Calculated properties

According to PBEsol, ThCr2Si2-type Co₂SmP₂ (-1.6% uniaxial strain along [001]) has a mean transverse strain of 0.407 %.
At the r²SCAN level, CoSr₂Ge (R3m) (+1% uniaxial strain along [0001]) shows a mean transverse strain of -0.069 %.